DFT results

Q: What does r2SCAN with HSE06 band edges give for largely disordered Ta$_{3}$Ba/a-HfO$_{2}$ (remark: a learned potential made the glass; doubtful)?
A: The hole barrier is 4.611 eV.